Compound; Case; Method; Remark; Initial-state O 1s binding-energy shift (relative to its element's mean in the defect-free film) [eV]; Initial-state O 1s binding-energy shift (relative to the same atom without the defect) [eV]
amorphous indium-gallium oxide (2:1 In:Ga); "O atom (bonded to 2 In and 1 Ga; 2.98 Å from the defect) at an O vacancy holding two H (charge 0; as two H on metals; the missing O was bonded to 4 In; nearest metals In at 2.2 Å, In at 2.2 Å, In at 2.3 Å, In at 2.4 Å and Ga at 3.7 Å)"; r2SCAN; "not checked against measurements; a learned potential made the glass; with the core hole its sign may differ"; -0.15; 0.06